Relaxed structures from a DFT study of interstitial H near the interface of amorphous La2O3 on amorphous SiO2

They can include metastable forms and reference structures, such as a clean host or a free molecule. Learned potentials proposed many of the starting structures, and made any amorphous part.

A periodic cell (HLa36O124Si35, net moment 1 μB), relaxed in r2SCAN:
196
Lattice="11 0 0 0 11 0 0 0 26.0342" pbc="T T T"
O 4.583 5.733 0.007
Si 1.363 3.879 0.061
La 4.908 10.426 0.092
O 5.727 8.069 0.274
O 0.959 8.172 0.363
La 1.341 0.862 0.474
O 7.416 10.801 0.576
O 9.979 0.412 0.81
La 8.714 2.952 0.764
O 2.729 3.341 0.831
O 0.114 3.292 0.908
La 10.332 6.404 0.867
O 3.025 10.467 1.118
La 2.831 6.968 1.382
O 6.109 3.206 1.538
O 8.783 4.945 2.168
La 7.254 8.931 2.448
O 9.511 8.254 2.53
O 5.395 10.521 2.459
O 0.92 6.043 2.562
O 8.617 2.002 2.841
La 6.476 5.248 2.795
O 1.307 0.94 2.921
O 4.12 5.657 2.934
La 10.072 0.013 3.28
La 2.721 3.743 3.337
O 2.808 8.259 3.357
La 6.373 1.473 3.465
La 3.113 10.601 3.501
O 6.441 7.422 4.026
O 4.072 2.11 4.075
La 9.657 3.86 4.193
La 0.189 7.518 4.162
O 7.934 10.246 4.347
O 6.988 3.922 4.539
O 0.411 9.785 4.824
O 1.001 3.605 4.899
La 4.052 7.101 4.939
O 10.118 1.601 5.042
O 3.596 4.866 5.613
O 9.992 5.769 5.587
O 6.255 1.278 5.863
La 1.216 1.458 5.884
O 1.813 7.283 5.969
La 7.473 8.53 6.05
O 3.013 10.675 6.105
La 5.356 3.466 6.21
La 8.493 1.011 6.508
La 1.44 5.101 6.754
O 5.318 8.245 6.815
La 1.318 9.309 7.023
O 8.784 3.103 7.572
La 5.012 10.66 7.599
O 10.648 0.107 7.671
La 8.791 5.619 7.733
O 7.417 10.294 7.666
O 1.48 2.8 7.768
O 8.979 7.954 7.758
O 6.348 4.892 7.958
O 5.013 2.049 8.312
O 10.912 5.285 8.597
H 2.72 10.577 8.616
O 2.7 8.688 8.754
O 2.896 5.443 8.866
La 4.647 7.064 9.027
La 9.35 9.818 9.195
La 10.57 2.895 9.258
La 7.024 3 9.26
La 3.171 3.007 9.4
O 5.131 9.354 9.809
O 8.897 1.369 10.03
O 8.591 4.548 10.13
La 1.178 6.2 10.398
O 0.109 8.65 10.589
O 1.164 3.771 10.766
O 2.555 1.236 10.875
La 2.791 9.811 10.89
O 6.121 6.683 11.091
O 3.206 7.347 11.238
O 8.486 9.85 11.445
O 6.511 2.413 11.568
O 4.159 3.821 11.55
La 6.34 8.921 11.702
La 8.032 5.411 12.108
La 8.518 1.175 12.229
Si 5.39 3.195 12.422
O 4.749 10.549 12.472
La 1.993 2.629 12.582
O 10.694 6.294 12.633
La 10.279 8.79 12.715
La 4.256 6.122 12.816
O 0.008 1.492 13.021
O 1.587 9.756 13.093
O 8.844 3.417 13.233
O 6.029 4.471 13.178
O 1.967 5.066 13.271
O 4.617 2.114 13.412
O 8.191 7.613 13.381
Si 4.719 0.507 13.743
Si 0.581 5.663 13.84
O 5.682 7.737 13.911
O 9.486 10.742 14.044
Si 10.591 0.833 14.457
Si 2.059 10.253 14.542
O 3.334 0.274 14.562
O 6.109 0.337 14.609
Si 7.134 7.762 14.611
Si 9.448 3.541 14.716
O 10.73 4.559 14.694
O 0.947 6.895 14.908
O 0.86 0.138 15.232
O 9.948 2.099 15.303
O 3.521 6.4 15.435
O 2.511 8.947 15.41
O 7.377 9.159 15.413
O 8.264 4.116 15.688
O 7.416 6.607 15.722
Si 2.222 7.407 15.76
Si 6.712 10.532 15.896
O 5.635 4.784 16.182
Si 7.234 5.154 16.374
Si 4.227 5.444 16.603
O 7.813 0.411 16.695
O 5.459 10.25 16.887
O 3.104 4.328 16.955
O 2.077 7.348 17.377
O 0.974 2.901 17.742
O 4.474 6.422 17.87
Si 8.29 1.159 18.039
O 7.592 5.17 17.971
O 9.9 1.341 18.125
O 7.567 2.6 18.176
Si 2.385 3.552 18.18
Si 3.329 7.445 18.421
Si 5.194 9.893 18.433
O 3.917 8.926 18.533
O 3.419 2.397 18.627
Si 10.758 2.56 18.764
O 9.76 3.837 18.921
Si 8.137 3.947 18.884
O 6.533 9.175 19.047
O 4.848 0.247 19.253
O 7.867 0.363 19.372
O 1.975 4.551 19.4
Si 3.773 1.321 19.778
O 2.865 6.956 19.863
Si 7.608 9.923 20.014
O 0.375 2.181 20.225
O 9.051 9.21 20.245
O 2.436 0.544 20.252
O 7.605 4.052 20.407
Si 2.52 5.542 20.553
O 4.404 2.174 21.008
Si 1.112 1.007 21.079
O 3.864 4.834 21.102
O 0.336 8.202 21.228
O 0.055 10.799 21.165
Si 10.264 9.408 21.329
O 6.825 10.119 21.409
O 1.497 5.928 21.759
Si 4.401 3.535 21.878
Si 7.455 3.8 21.988
Si 1.341 7.478 22.279
O 2.866 8.088 22.273
O 5.883 3.848 22.397
O 1.649 1.527 22.518
O 8.021 2.344 22.466
O 8.165 4.989 22.8
O 9.555 9.409 22.77
Si 6.312 10.069 22.907
O 4.761 9.67 23.122
O 3.493 3.329 23.206
Si 3.879 8.35 23.485
O 6.392 0.532 23.591
Si 2.462 2.168 23.772
O 4.911 7.165 23.837
O 0.828 7.757 23.784
O 7.181 9 23.751
Si 7.577 1.631 23.869
O 9.018 7.107 24.017
Si 8.767 8.683 23.952
Si 8.334 5.647 24.265
O 8.816 0.827 24.559
O 1.355 2.944 24.691
O 3.384 1.309 24.786
O 0.976 10.323 24.764
O 7.014 2.699 24.908
O 3.055 8.65 24.864
O 6.897 5.935 24.997
Si 1.347 8.808 24.979
O 9.241 4.852 25.287
Si 5.55 6.799 25.313
O 9.197 9.284 25.387
La 4.881 3.45 25.71
O 1.381 5.451 25.884
Si 8.85 10.812 25.877

A periodic cell (HLa36O124Si35, charge -1), relaxed in r2SCAN:
196
Lattice="11 0 0 0 11 0 0 0 26.0342" pbc="T T T"
Si 1.391 3.917 0.049
La 4.933 10.454 0.103
O 5.753 8.098 0.262
O 1.03 8.23 0.333
La 1.367 0.893 0.466
O 7.437 10.858 0.605
O 10.007 0.446 0.803
La 8.767 3.017 0.778
O 2.761 3.365 0.801
O 0.157 3.309 0.901
La 10.366 6.481 0.893
O 3.042 10.486 1.102
La 2.86 7.029 1.39
O 6.112 3.274 1.508
O 8.831 4.993 2.175
O 5.402 10.553 2.442
O 9.556 8.29 2.525
La 7.287 8.986 2.465
O 0.955 6.126 2.558
La 6.491 5.343 2.737
O 8.631 2.061 2.834
O 1.324 0.951 2.903
O 4.131 5.703 2.9
La 10.092 0.046 3.281
La 2.723 3.794 3.323
La 6.377 1.553 3.394
O 2.818 8.307 3.376
La 3.142 10.638 3.513
O 6.431 7.484 3.991
O 4.066 2.141 4.052
La 0.222 7.57 4.202
La 9.615 3.903 4.253
O 7.961 10.257 4.342
O 6.965 4.095 4.498
O 0.988 3.648 4.857
La 4.064 7.125 4.946
O 0.405 9.837 4.855
O 10.123 1.622 5.022
O 3.586 4.881 5.548
O 10.021 5.832 5.591
O 6.422 1.506 5.698
La 1.239 1.474 5.833
O 1.847 7.325 6.014
La 7.474 8.534 6.054
O 2.984 10.726 6.089
La 5.365 3.507 6.17
La 8.5 1.007 6.487
La 1.463 5.112 6.739
O 5.318 8.193 6.802
La 1.325 9.347 7.086
O 8.832 3.16 7.481
O 7.385 10.287 7.583
O 10.702 0.19 7.712
O 1.529 2.8 7.714
O 9.017 7.984 7.744
La 8.84 5.652 7.762
La 4.891 10.48 7.76
O 6.314 4.973 7.981
O 5.051 2.02 8.26
O 10.952 5.254 8.575
O 2.943 9.36 8.629
O 2.921 5.411 8.804
La 4.785 6.918 9.065
La 10.605 2.817 9.178
La 7.058 3.002 9.168
La 9.323 9.845 9.177
La 3.214 2.99 9.35
O 5.403 9.169 9.748
O 8.848 1.354 9.935
O 8.628 4.576 10.065
La 1.183 6.046 10.433
O 0.197 8.707 10.503
O 1.188 3.678 10.703
O 2.604 1.172 10.761
La 2.605 9.734 10.881
O 6.084 6.588 11.126
O 3.168 7.276 11.09
O 8.525 9.825 11.401
O 6.644 2.73 11.474
O 4.152 3.853 11.501
La 6.33 8.949 11.757
La 7.957 5.325 12.072
La 8.485 1.185 12.185
Si 5.397 3.234 12.366
O 4.416 10.114 12.531
La 2.098 2.518 12.556
O 10.707 6.278 12.599
H 6.33 0.31 12.691
La 10.232 8.768 12.677
La 4.233 6.135 12.797
O 0.059 1.537 13.017
O 1.412 9.713 13.066
O 4.688 1.987 13.158
O 8.834 3.411 13.252
O 5.917 4.466 13.27
O 1.943 5.014 13.252
O 8.192 7.53 13.38
Si 4.785 0.355 13.528
Si 0.577 5.66 13.825
O 5.688 7.627 13.945
O 9.489 10.78 13.973
O 3.186 0.429 14.219
Si 10.601 0.852 14.425
Si 2.035 10.306 14.427
Si 7.145 7.712 14.613
Si 9.443 3.553 14.728
O 10.687 4.622 14.724
O 0.984 6.933 14.844
O 5.663 0.186 14.909
O 0.838 0.12 15.218
O 9.969 2.114 15.297
O 2.595 9.007 15.276
O 7.371 9.172 15.307
O 3.511 6.415 15.434
O 8.243 4.099 15.709
Si 2.25 7.488 15.687
O 7.451 6.621 15.789
Si 6.614 10.438 15.948
O 5.621 4.822 16.234
Si 7.231 5.153 16.401
O 7.728 0.454 16.574
Si 4.209 5.488 16.623
O 3.089 4.376 17.015
O 5.649 9.926 17.142
O 2.066 7.496 17.305
O 0.983 2.861 17.724
Si 8.261 1.109 17.941
O 4.427 6.497 17.875
O 9.871 1.308 18.048
O 7.582 5.126 18
O 7.544 2.536 18.226
Si 2.39 3.506 18.186
Si 3.249 7.483 18.422
O 3.444 2.342 18.57
Si 10.742 2.504 18.712
O 3.849 8.931 18.739
Si 5.209 9.784 18.664
O 9.756 3.787 18.889
Si 8.132 3.895 18.893
O 7.863 0.169 19.176
O 4.891 0.235 19.322
O 1.972 4.404 19.484
O 6.425 9.041 19.476
Si 3.804 1.326 19.774
O 2.672 6.89 19.783
Si 7.64 9.909 20.116
O 0.33 2.106 20.179
O 2.467 0.563 20.268
O 9.068 9.173 20.336
O 7.633 4.028 20.426
Si 2.49 5.496 20.554
O 4.418 2.24 20.97
Si 1.122 1.002 21.069
O 3.904 4.906 21.079
O 0.351 8.157 21.249
O 0.116 10.756 21.181
Si 10.308 9.383 21.381
O 7.051 10.448 21.52
O 1.51 5.882 21.799
Si 4.412 3.59 21.855
Si 7.463 3.801 22.008
O 2.909 8.05 22.219
Si 1.382 7.447 22.282
O 5.889 3.884 22.407
O 1.633 1.577 22.496
O 7.99 2.33 22.483
O 8.192 4.978 22.82
O 9.637 9.429 22.837
O 4.815 9.687 22.934
Si 6.355 10.168 22.919
O 3.481 3.379 23.162
Si 3.935 8.395 23.404
O 6.339 0.575 23.729
Si 2.459 2.216 23.746
O 7.204 9.06 23.735
O 4.97 7.228 23.804
O 0.898 7.768 23.785
Si 7.572 1.658 23.913
O 9.008 7.138 23.998
Si 8.78 8.716 23.975
Si 8.351 5.671 24.274
O 8.816 0.827 24.555
O 3.386 1.355 24.749
O 1.362 3 24.667
O 0.993 10.364 24.73
O 3.119 8.754 24.775
O 7.068 2.768 24.93
Si 1.407 8.861 24.945
O 6.906 5.949 24.996
O 9.279 4.914 25.303
Si 5.566 6.838 25.291
O 9.181 9.296 25.428
La 4.899 3.5 25.683
O 1.404 5.491 25.896
Si 8.863 10.842 25.895
O 4.571 5.783 25.99

A periodic cell (HLa36O124Si35, charge -1), relaxed in HSE06:
196
Lattice="11 0 0 0 11 0 0 0 26.0342" pbc="T T T"
Si 1.361 3.864 0.082
La 4.936 10.392 0.139
O 5.687 8.051 0.269
O 1.014 8.148 0.358
La 1.34 0.858 0.479
O 7.426 10.753 0.594
O 9.988 0.366 0.841
La 8.716 2.963 0.793
O 0.109 3.238 0.886
O 2.717 3.331 0.866
La 10.345 6.424 0.938
O 3.054 10.527 1.113
La 2.842 6.906 1.404
O 6.167 3.22 1.556
O 8.819 4.912 2.209
O 9.507 8.199 2.528
La 7.269 8.92 2.509
O 5.421 10.516 2.471
O 0.929 6.066 2.607
O 8.653 1.99 2.849
O 1.29 0.894 2.897
La 6.529 5.224 2.854
O 4.154 5.603 2.917
O 2.909 8.255 3.315
La 10.108 10.997 3.324
La 2.753 3.701 3.399
La 6.41 1.448 3.495
La 3.117 10.601 3.495
O 4.14 2.089 4.008
O 6.448 7.399 4.062
La 9.699 3.805 4.218
La 0.17 7.51 4.237
O 7.921 10.216 4.346
O 7.047 3.913 4.564
O 0.437 9.741 4.839
La 4.044 7.071 4.909
O 1.036 3.511 4.958
O 10.105 1.559 5.089
O 3.606 4.823 5.58
O 10.035 5.722 5.582
O 6.288 1.298 5.874
O 1.842 7.247 5.94
La 1.164 1.388 6.023
O 3.084 10.672 6.014
La 7.34 8.569 6.114
La 5.399 3.499 6.222
La 8.505 1.01 6.587
La 1.476 5.063 6.777
O 5.179 8.254 6.817
La 1.515 9.281 7.094
O 8.775 3.093 7.586
La 4.96 10.787 7.564
O 10.643 10.928 7.621
La 8.796 5.61 7.674
O 7.353 10.319 7.699
O 1.365 2.793 7.832
O 8.802 7.913 7.759
O 6.413 4.892 7.876
O 5.016 2.129 8.278
O 10.916 5.344 8.58
H 2.741 10.989 8.598
O 2.956 5.299 8.833
O 2.364 8.165 8.883
La 4.532 7.049 8.997
La 7.016 3.042 9.246
La 9.325 9.765 9.169
La 3.102 2.897 9.434
La 10.529 3.053 9.379
O 4.929 9.361 9.761
O 8.888 1.403 10.003
O 8.583 4.57 10.118
La 1.241 6.38 10.268
O 10.981 8.674 10.565
O 1.18 3.802 10.801
La 2.761 9.852 10.753
O 2.563 1.242 11.01
O 6.131 6.678 11.062
O 3.248 7.354 11.318
O 8.383 9.854 11.407
O 6.479 2.414 11.527
O 4.13 3.815 11.553
La 6.258 8.899 11.634
La 7.982 5.439 12.082
La 8.477 1.17 12.168
Si 5.371 3.193 12.399
O 4.782 10.557 12.451
La 1.969 2.672 12.619
O 10.777 6.369 12.619
La 10.233 8.806 12.68
La 4.229 6.101 12.829
O 10.952 1.535 12.961
O 1.543 9.751 13.029
O 6.024 4.469 13.139
O 8.786 3.431 13.2
O 4.629 2.12 13.415
O 1.99 5.059 13.382
O 8.197 7.597 13.38
Si 4.702 0.51 13.717
Si 0.588 5.695 13.846
O 5.691 7.729 13.882
O 9.453 10.772 13.989
Si 10.556 0.866 14.388
O 3.296 0.274 14.495
Si 2.017 10.262 14.464
O 6.051 0.338 14.643
O 10.668 4.6 14.642
Si 7.13 7.769 14.592
Si 9.408 3.564 14.669
O 0.925 6.889 14.967
O 0.829 0.168 15.151
O 9.927 2.127 15.254
O 2.461 8.976 15.369
O 7.362 9.171 15.391
O 3.518 6.45 15.46
O 8.238 4.132 15.669
O 7.409 6.633 15.73
Si 2.205 7.444 15.766
Si 6.694 10.533 15.895
O 5.628 4.826 16.2
Si 7.233 5.176 16.372
Si 4.223 5.49 16.616
O 7.8 0.423 16.681
O 5.478 10.227 16.922
O 3.11 4.37 16.979
O 2.084 7.423 17.386
O 0.995 2.912 17.745
O 4.472 6.465 17.884
Si 8.303 1.168 18.013
O 7.606 5.171 17.97
O 9.912 1.359 18.091
O 7.584 2.606 18.182
Si 2.401 3.564 18.186
Si 3.326 7.481 18.435
Si 5.212 9.902 18.47
O 3.438 2.403 18.604
O 3.929 8.949 18.596
Si 10.77 2.564 18.75
O 9.78 3.844 18.903
Si 8.159 3.952 18.883
O 6.542 9.183 19.095
O 4.869 0.271 19.265
O 7.903 0.36 19.342
O 1.993 4.532 19.427
Si 3.794 1.349 19.773
O 2.84 6.959 19.855
Si 7.639 9.943 20.022
O 0.368 2.172 20.213
O 9.079 9.226 20.246
O 2.457 0.581 20.256
O 7.662 4.048 20.417
Si 2.527 5.55 20.56
O 4.42 2.22 20.986
Si 1.13 1.026 21.083
O 3.881 4.871 21.111
O 0.346 8.205 21.232
O 0.097 10.8 21.17
Si 10.29 9.42 21.332
O 6.884 10.188 21.418
O 1.504 5.935 21.763
Si 4.423 3.567 21.875
Si 7.486 3.8 22
Si 1.357 7.486 22.279
O 2.876 8.098 22.252
O 5.91 3.875 22.368
O 1.66 1.561 22.516
O 8.021 2.341 22.497
O 8.204 4.97 22.824
O 9.575 9.433 22.766
Si 6.334 10.086 22.899
O 4.784 9.674 23.053
O 3.52 3.346 23.196
Si 3.895 8.374 23.456
O 6.401 0.53 23.619
O 7.198 9.006 23.726
Si 2.484 2.197 23.774
O 4.915 7.185 23.811
O 0.86 7.763 23.783
Si 7.574 1.637 23.905
Si 8.78 8.692 23.935
O 9.032 7.119 23.963
Si 8.347 5.673 24.275
O 8.81 0.843 24.608
O 1.381 2.975 24.687
O 3.398 1.341 24.783
O 3.082 8.69 24.83
O 0.982 10.313 24.784
O 6.998 2.703 24.931
O 6.905 5.983 24.969
Si 1.379 8.807 24.985
O 9.227 4.908 25.336
Si 5.535 6.797 25.288
O 9.203 9.281 25.37
La 4.874 3.427 25.789
O 1.364 5.436 25.94
Si 8.856 10.794 25.903
O 4.57 5.709 25.974

A periodic cell (HLa72O248Si70, charge -1), relaxed in HSE06:
391
Lattice="11 11 0 -11 11 0 0 0 26.0342" pbc="T T T"
O 4.58 16.733 0.002
Si 1.33 3.869 0.069
La -6.074 10.404 0.12
La 4.882 10.411 0.122
Si 1.37 14.866 0.07
O -5.306 8.078 0.271
O 5.657 8.067 0.256
O 0.981 8.159 0.319
O 0.983 19.149 0.358
La -9.678 11.859 0.479
La 1.33 11.864 0.467
O -3.582 10.775 0.597
O 7.395 10.779 0.592
La -2.314 2.989 0.79
O 2.698 3.346 0.842
O -1.021 11.392 0.826
O 9.961 11.372 0.848
La -2.282 13.97 0.769
O 0.089 3.233 0.885
La -0.687 6.457 0.916
O 0.101 14.251 0.854
O 2.713 14.318 0.866
La -0.665 17.402 0.914
O -7.958 10.53 1.109
O 2.995 10.462 1.11
La 2.807 6.941 1.36
La 2.821 17.946 1.423
O -4.878 14.261 1.532
O 6.132 14.231 1.56
O -2.232 4.955 2.2
O -2.174 15.893 2.199
O -1.477 8.267 2.529
La -3.739 8.941 2.529
La 7.245 8.95 2.467
O -5.589 10.533 2.462
O 5.362 10.55 2.463
O -1.556 19.116 2.515
O 0.897 6.096 2.574
O 0.921 17.075 2.611
O -2.375 12.998 2.836
La -4.479 16.293 2.787
La -4.536 5.242 2.857
O 4.138 5.659 2.885
O -9.726 11.895 2.934
O 1.304 11.947 2.899
O 8.607 13.028 2.855
O 4.101 16.627 2.95
La 2.749 3.776 3.345
O 2.802 8.243 3.322
La -0.908 11.007 3.293
La 10.065 11.049 3.317
O -8.131 8.279 3.353
La -4.634 12.525 3.404
La 2.705 14.732 3.391
La -7.867 10.612 3.481
La 3.05 10.554 3.491
La 6.376 12.454 3.486
O 6.407 7.452 4.027
O -6.918 13.139 4.028
O -4.603 7.422 4.056
O 4.183 13.247 4.121
La -1.35 3.881 4.203
La 0.221 7.575 4.2
La -1.383 14.801 4.236
La 0.084 18.466 4.226
O 7.897 10.242 4.303
O -3.042 10.179 4.395
O -4.01 15.031 4.516
O -3.973 3.98 4.606
O 0.523 9.824 4.79
O 0.295 20.712 4.83
O 1.011 3.617 4.885
La 4.041 7.086 4.895
O 0.987 14.534 4.945
La -7.018 7.079 4.952
O -0.903 1.633 5.071
O -0.909 12.546 5.061
O 3.579 4.868 5.557
O -0.971 5.775 5.597
O 3.561 15.85 5.626
O -1.022 16.718 5.604
O -4.609 12.443 5.709
La 1.209 1.513 5.868
O 6.275 12.29 5.878
La 1.154 12.395 5.94
O 1.838 7.295 5.954
O -8.066 10.732 5.982
O 3.121 10.677 6.009
O 1.762 18.27 6.025
La -3.692 8.541 6.123
La 7.353 8.56 6.069
La -5.643 14.467 6.173
La 5.343 14.474 6.184
La -2.552 11.938 6.51
La 8.513 12.03 6.581
La 1.451 5.119 6.742
O 5.204 8.241 6.809
La 1.423 16.055 6.791
O -5.855 8.187 6.856
La 1.303 20.363 6.982
La 1.534 9.328 7.109
La 4.992 10.787 7.532
O -2.303 3.132 7.589
O -0.335 10.9 7.638
O 10.537 10.946 7.609
O -2.214 14.032 7.56
La -2.198 5.624 7.685
O -3.725 10.296 7.66
O 7.377 10.303 7.668
La -6.221 10.541 7.733
La -2.252 16.554 7.716
O -2.227 18.868 7.745
O 1.397 2.796 7.776
O -2.255 7.902 7.808
O 1.379 13.758 7.8
O -4.613 15.785 7.899
O -4.713 5.017 8.024
O -6.044 13.012 8.25
O 5.02 13.137 8.274
O -0.093 5.338 8.563
H 2.808 11.049 8.626
O -0.117 16.264 8.62
O -8.276 9.88 8.661
O 2.937 5.345 8.815
O 2.887 16.403 8.831
O 2.38 8.215 8.9
La -6.205 6.781 9.034
La 4.545 7.067 8.994
La 9.297 9.703 9.137
La -1.697 9.765 9.169
La -4.013 13.908 9.197
La -0.462 3.031 9.333
La -0.506 13.924 9.292
La 7 14.066 9.268
La 3.081 13.789 9.412
La -7.864 14.004 9.384
O -5.886 9.167 9.807
O 4.963 9.336 9.774
O -2.123 12.316 9.992
O 8.883 12.43 10.003
O -2.402 4.57 10.135
O -2.454 15.463 10.105
La 1.222 6.397 10.26
La 1.187 17.093 10.429
O 0.026 19.516 10.489
O -0.05 8.613 10.556
O 1.18 3.785 10.757
La 2.801 9.825 10.763
O 1.148 14.705 10.78
La -8.151 9.865 10.875
O -8.385 12.24 10.905
O 6.129 6.668 11.046
O 2.574 12.218 11.026
O -4.876 6.577 11.094
O 3.195 18.274 11.116
O 3.236 7.338 11.32
O -2.577 9.839 11.429
O 8.422 9.822 11.372
O -4.518 13.382 11.517
O 6.487 13.402 11.538
O -6.858 14.803 11.537
O 4.137 14.8 11.502
La 6.284 8.872 11.65
La -4.663 8.859 11.665
La -2.973 5.384 12.122
La -3.028 16.385 12.05
La 8.494 12.149 12.155
La -2.508 12.156 12.181
O -6.164 10.544 12.437
O 4.79 10.535 12.448
Si -5.625 14.167 12.384
Si 5.358 14.178 12.386
La 1.986 2.648 12.558
O -0.248 6.32 12.62
La 1.969 13.625 12.634
O -0.31 17.292 12.637
La -0.762 19.756 12.617
La -0.758 8.774 12.683
La 4.228 6.08 12.824
La 4.243 17.1 12.759
O -0.007 1.507 12.956
O -9.473 9.698 13.045
O 1.541 9.73 13.018
O -0.035 12.499 12.988
O -4.973 15.438 13.13
O 5.988 15.454 13.146
O -2.205 3.383 13.208
O -2.192 14.406 13.206
O 1.964 16.09 13.237
O -2.814 18.591 13.345
O 1.981 5.016 13.355
O -2.822 7.581 13.372
O -6.38 13.094 13.395
O 4.597 13.104 13.386
Si -6.277 11.489 13.712
Si 4.695 11.495 13.707
Si 0.585 5.652 13.837
Si 0.573 16.652 13.832
O -5.327 7.696 13.874
O 5.69 7.701 13.873
O 9.492 10.726 13.945
O -1.554 10.739 13.993
Si -0.42 0.825 14.374
Si -0.448 11.822 14.41
Si -8.981 10.217 14.476
Si 2.017 10.229 14.459
O -7.691 11.215 14.462
O 3.282 11.259 14.476
O -0.328 4.559 14.645
Si -3.886 7.739 14.592
Si 7.136 7.756 14.574
O -4.934 11.332 14.642
O 6.041 11.345 14.637
O -0.254 15.502 14.641
Si -1.582 3.517 14.679
Si -1.569 14.526 14.676
O 0.933 6.855 14.944
O 0.929 17.84 14.942
O -1.066 2.074 15.244
O -10.155 11.133 15.159
O 0.823 11.112 15.164
O 2.479 8.936 15.342
O -1.087 13.08 15.27
O 3.524 6.41 15.44
O -8.53 8.924 15.362
O -3.663 9.141 15.391
O 7.357 9.172 15.353
O 3.513 17.391 15.431
O -2.758 4.093 15.664
O -3.6 6.591 15.709
Si 2.214 7.407 15.746
O -2.721 15.142 15.663
O -3.57 17.631 15.717
Si 2.209 18.39 15.752
Si -4.306 10.516 15.9
Si 6.692 10.528 15.881
O -5.348 15.815 16.182
O 5.628 15.777 16.192
Si -3.77 5.137 16.364
Si -3.744 16.174 16.363
Si 4.24 5.464 16.603
Si 4.221 16.444 16.6
O -3.194 11.395 16.688
O 7.803 11.418 16.659
O -5.535 10.227 16.914
O 5.484 10.212 16.91
O 3.136 4.337 16.969
O 3.101 15.33 16.962
O 2.089 7.389 17.364
O 2.082 18.366 17.37
O 1 2.894 17.724
O 0.981 13.889 17.745
O 4.481 6.449 17.863
O 4.469 17.426 17.861
O -3.392 5.153 17.956
Si -2.707 12.155 18.02
Si 8.305 12.154 17.999
O -3.38 16.167 17.96
O -1.087 1.345 18.077
O -1.099 12.335 18.116
Si 2.404 3.547 18.174
O -3.417 13.601 18.164
O 7.587 13.591 18.181
Si 2.387 14.545 18.181
Si 3.331 7.461 18.413
Si 3.327 18.443 18.418
Si -5.804 9.883 18.458
Si 5.206 9.886 18.456
O -7.079 8.917 18.557
O 3.921 8.935 18.563
O -7.571 13.384 18.612
O 3.425 13.39 18.612
Si -0.226 2.552 18.73
Si -0.237 13.546 18.762
O -1.212 3.835 18.878
Si -2.832 3.941 18.873
O -1.226 14.826 18.917
Si -2.846 14.943 18.878
O -4.468 9.169 19.078
O 6.529 9.163 19.092
O 4.86 11.254 19.25
O -6.156 11.24 19.266
O 7.9 11.336 19.318
O -3.138 11.363 19.349
O 1.983 4.53 19.399
O 1.978 15.532 19.407
O 2.852 6.946 19.838
Si -7.223 12.323 19.777
Si 3.788 12.328 19.771
O 2.854 17.94 19.85
Si -3.384 9.934 20.015
Si 7.627 9.928 20.013
O 0.368 2.166 20.197
O -1.935 9.234 20.233
O 9.063 9.207 20.249
O 0.375 13.164 20.222
O -8.561 11.557 20.259
O 2.454 11.558 20.257
O -3.316 4.053 20.409
O -3.362 15.045 20.407
Si 2.52 5.539 20.539
Si 2.512 16.536 20.553
O -6.597 13.189 20.994
O 4.423 13.192 20.984
O 3.864 4.844 21.092
Si -9.889 12.017 21.076
Si 1.131 12.011 21.087
O 3.849 15.836 21.115
O 0.331 8.201 21.202
O 0.087 10.796 21.178
O 0.338 19.208 21.232
O 0.067 21.801 21.164
Si -0.725 9.416 21.32
Si -0.728 20.415 21.332
O -4.147 10.156 21.411
O 6.873 10.196 21.406
O 1.5 5.938 21.741
O 1.488 16.933 21.752
Si -6.598 14.546 21.867
Si 4.425 14.542 21.867
Si -3.509 3.814 21.989
Si -3.538 14.805 21.99
Si 1.349 7.491 22.247
O 2.865 8.113 22.223
O 5.912 14.879 22.338
Si 1.345 18.482 22.277
O 2.867 19.087 22.259
O -5.113 14.861 22.365
O 1.674 12.543 22.517
O -9.363 12.553 22.51
O -2.989 13.353 22.492
O 8.029 13.36 22.499
O -2.811 4.993 22.819
O -1.442 9.417 22.754
O -2.837 15.99 22.812
O -1.439 20.43 22.769
Si -4.681 10.076 22.898
Si 6.319 10.106 22.886
O 4.766 9.7 23.038
O -6.23 9.667 23.079
O -7.504 14.34 23.19
O 3.555 14.307 23.21
Si 3.88 8.393 23.427
Si -7.123 8.365 23.47
O -4.607 11.526 23.603
O 6.392 11.551 23.601
O 0.847 7.777 23.749
O -3.814 9.001 23.729
O 7.175 9.025 23.721
O -6.109 7.174 23.837
O 4.905 7.209 23.786
Si -8.544 13.193 23.767
Si 2.496 13.173 23.775
O 0.843 18.761 23.781
Si -2.23 8.695 23.937
Si -3.442 12.641 23.893
Si 7.563 12.656 23.898
Si -2.246 19.704 23.938
O -1.974 7.123 23.998
O -2.002 18.129 23.98
Si -2.668 5.676 24.277
Si -2.689 16.681 24.267
O -2.203 11.855 24.598
O 8.794 11.864 24.612
O 1.35 2.972 24.678
O 1.4 13.975 24.676
O -7.942 8.688 24.84
O 3.061 8.703 24.802
O -10.04 10.315 24.793
O 0.964 10.332 24.76
O -7.63 12.341 24.782
O 3.389 12.31 24.803
Si 1.358 8.824 24.949
O -4.025 13.699 24.924
O 6.981 13.72 24.925
O -4.11 5.981 24.977
O -4.131 16.982 24.972
Si 1.356 19.806 24.984
O -1.787 4.902 25.333
Si -5.468 6.81 25.311
Si 5.504 6.817 25.268
O -1.804 15.906 25.319
O -1.807 9.299 25.366
O 9.171 9.299 25.373
La -6.15 14.457 25.74
La 4.865 14.454 25.779
O 1.325 5.441 25.929
O 4.522 5.736 25.942
Si -2.156 10.81 25.895
Si 8.828 10.813 25.902
O 1.384 16.439 25.939
